{"formula": "Si(100)-2×1 surface saturated with H–Si–Si–NH2 dimers, all oriented the same way within a row", "case": "C atom (bonded to H, O and 2 C) of intact adsorbed AlMe2(OiPr), at a coverage of 0.85/nm²", "xc": "PBEsol ΔSCF on r²SCAN+rVV10 geometries", "remark": "not checked against measurements", "core-level C 1s binding-energy shift (relative to C bonded to H, O and 2 C in gaseous AlMe2(OiPr)) [eV]": -1.85}
{"formula": "AlN in the flat-layer P6_3/mmc-type hexagonal structure (planarity imposed), with Zn on 16.7% and Hf on 16.7% of cation sites", "case": "epitaxially strained to the (0001) plane of the wurtzite phase at -1% biaxial strain, single Al32Zn8Hf8N48 SQS", "xc": "r²SCAN+rVV10", "effective coordination number of N": 3.3, "mean bond length of N [Å]": 1.855}